DFT results

Ag$_3$Au$_5$ (Cmmm), (001) face
functional: DFT-r2SCAN
E$_{surf}$: 1.04 J/m^2

Ca$_2$BiMnO$_6$ (P$\bar{1}$), (111) face
functional: DFT-r2SCAN
E$_{surf}$: 0.68 J/m^2